PW91 predicts that P substituting for B (site 3 of 4) in Fe3CoB4 [Pm] (25% P) has a density of electronic states g(E) within roughly 0.4 eV on either side of the Fermi level of 0.717 states/eV per atom, a spin polarization near E_F of -31.40 %, a net spin magnetic moment per cell of 1.171 μB and a maximum local spin moment of 0.748 μB.

PBEsol gives In2SbScSe3Te3 [Imm2] a density of electronic states g(E) within roughly 0.4 eV on either side of the Fermi level of 0.427 states/eV per atom.

PBE gives aluminum-site cadmium in Al4CuPt [I422] (substituted fraction x = 1/16) a density of electronic states g(E) within roughly 0.4 eV on either side of the Fermi level of 0.373 states/eV per atom.

rev-vdW-DF2 predicts that Se4SnW [P-6m2] has a density of electronic states g(E) within roughly 0.4 eV on either side of the Fermi level of 0.335 states/eV per atom.

PBE gives rhenium-site bismuth in a sheet of MoReS4 (doped with 16.7% bismuth, biaxially strained in-plane by +1.6%) a density of electronic states g(E) within roughly 0.4 eV on either side of the Fermi level of 0.272 states/eV per atom.

r2SCAN gives neutral antisite yttrium on the ruthenium sublattice in Ru2Si2Y [I4/mmm] (periodic cell with 25 atoms) a density of electronic states g(E) within roughly 0.4 eV on either side of the Fermi level of 0.502 states/eV per atom.

r2SCAN gives a neutral native lanthanum interstitial in IrLaSi3 [I4mm] (periodic cell with 25 atoms) a density of electronic states g(E) within roughly 0.4 eV on either side of the Fermi level of 0.320 states/eV per atom.

r2SCAN predicts that platinum-site zinc in L12 Cu3Pt (substituted fraction x = 1/8) has a density of electronic states g(E) within roughly 0.4 eV on either side of the Fermi level of 0.316 states/eV per atom.

LDA gives cobalt-site manganese (next to 4 Co, 4 Ni and 4 Pt) in Co3FeNi3Pt [P-4m2] (substituted fraction x = 1/12) a density of electronic states g(E) within roughly 0.4 eV on either side of the Fermi level of 1.199 states/eV per atom, a spin polarization near E_F of -41.24 %, a net spin magnetic moment per cell of 39.75 μB and a maximum local spin moment of 2.759 μB.

PBE gives Au substituting for Pt (site 1 of 2) in ZrTiPt2Si4 [Pm] (25% Au) a density of electronic states g(E) within roughly 0.4 eV on either side of the Fermi level of 0.419 states/eV per atom.

rev-vdW-DF2 gives GeTeTh [I4/mmm] (remark: doubtful) a density of electronic states g(E) within roughly 0.4 eV on either side of the Fermi level of 0.260 states/eV per atom.

PBE predicts that CHf4N3 [R-3m] has a density of electronic states g(E) within roughly 0.4 eV on either side of the Fermi level of 0.258 states/eV per atom.

PBE gives hexagonal NNi3 a density of electronic states g(E) within roughly 0.4 eV on either side of the Fermi level of 0.658 states/eV per atom.

r2SCAN gives oxygen-site nitrogen in COY2 [R-3m] (substituted fraction x = 1/7) a density of electronic states g(E) within roughly 0.4 eV on either side of the Fermi level of 0.214 states/eV per atom.

r2SCAN predicts that selenium-site bromine in pyrite-type PdSe2 (substituted fraction x = 1/16) has a density of electronic states g(E) within roughly 0.4 eV on either side of the Fermi level of 0.541 states/eV per atom.

PBE gives PtIrPd2Ge2Si2 [Pm] a density of electronic states g(E) within roughly 0.4 eV on either side of the Fermi level of 0.250 states/eV per atom.

r2SCAN predicts that Al4Cd [R-3m] (remark: doubtful) has a density of electronic states g(E) within roughly 0.4 eV on either side of the Fermi level of 0.343 states/eV per atom.

PBE gives O6RuSr2Ti [P4/mmm] a density of electronic states g(E) within roughly 0.4 eV on either side of the Fermi level of 0.354 states/eV per atom, a spin polarization near E_F of -3.06 % and a maximum local spin moment of 0.122 μB.

PBEsol gives Ag3Sb [Pmm2] a density of electronic states g(E) within roughly 0.4 eV on either side of the Fermi level of 0.266 states/eV per atom.

PBE gives Au substituting for Pt (site 1 of 2) in Ru5Pt3 [C2] (16.7% Au) a density of electronic states g(E) within roughly 0.4 eV on either side of the Fermi level of 1.054 states/eV per atom.

PBE gives Hf3InN4 [Pm-3m] a density of electronic states g(E) within roughly 0.4 eV on either side of the Fermi level of 0.275 states/eV per atom.

PW91 predicts that Ga substituting for Rh in B2 RhAl [Pm-3m] (1 in 16) has a density of electronic states g(E) within roughly 0.4 eV on either side of the Fermi level of 0.373 states/eV per atom.

SCAN gives N3Nb2V [P-62m] a density of electronic states g(E) within roughly 0.4 eV on either side of the Fermi level of 0.132 states/eV per atom.

PBEsol predicts that CuTiCrS4 [Imma] has a density of electronic states g(E) within roughly 0.4 eV on either side of the Fermi level of 0.324 states/eV per atom, a spin polarization near E_F of 24.93 %, a maximum local spin moment of 2.660 μB and a CuTi2S4–CuCr2S4 mixing energy (Fd-3m endmembers as reference) of -1.589 meV per atom.

PBE predicts that Zr5C2N3 [R-3m] has a density of electronic states g(E) within roughly 0.4 eV on either side of the Fermi level of 0.264 states/eV per atom.

MS2 predicts that carbon-site boron in CN2Ta2Ti [Pm] (25% B substitution) has a density of electronic states g(E) within roughly 0.4 eV on either side of the Fermi level of 0.392 states/eV per atom.

PBEsol predicts that Sn2GeCSi8 [Cm] has a density of electronic states g(E) within roughly 0.4 eV on either side of the Fermi level of 0.105 states/eV per atom and a SnGeSi4–SnCSi4 mixing energy (Cm endmembers as reference) of 28.04 meV per atom.

PBE+D3(BJ) gives a neutral Te vacancy (next to 1 Bi and 2 Sb) in BiSb3Te6 [Cm] (30-atom cell) (remark: doubtful: the average over energy may be far from the value at the Fermi level itself, and can even change the other way) a density of electronic states g(E) within roughly 0.4 eV on either side of the Fermi level of 0.277 states/eV per atom.

rev-vdW-DF2 gives selenium-site arsenic (site 3 of 3) in NbSe3TeW [P3m1] (doped at 1 in 12, biaxially strained by -1% in the (0001) plane) (remark: doubtful) a density of electronic states g(E) within roughly 0.4 eV on either side of the Fermi level of 0.573 states/eV per atom.

PBEsol gives a neutral interstitial hydrogen atom in rock-salt NPa (periodic cell with 32 atoms) a density of electronic states g(E) within roughly 0.4 eV on either side of the Fermi level of 0.872 states/eV per atom.

PBEsol gives neutral antisite aluminum on the lithium sublattice (next to 4 Al and 4 Li) in AgAlLi2 [F-43m] (periodic cell with 32 atoms) a density of electronic states g(E) within roughly 0.4 eV on either side of the Fermi level of 0.308 states/eV per atom.

PBE predicts that MoN6Ta5 [P-31m] has a density of electronic states g(E) within roughly 0.4 eV on either side of the Fermi level of 0.314 states/eV per atom.